Simulation summary

| Crystal | Symmetry | Case | Method | Remark | Total spin moment per cell [μB] | Maximum spin magnetic moment on a single atom [μB] |
|---|---|---|---|---|---|---|
| Mg3 S1 Se2 | Imm2 | indium substitutional on magnesium (In$_{\mathrm{Mg}}$) (next to 1 S and 3 Se), site fraction 1/15 | DFT-r2SCAN | doubtful: the moment doesn't fit the electron count, so bands are partly filled on this k-mesh | 0.751 | 0.207 |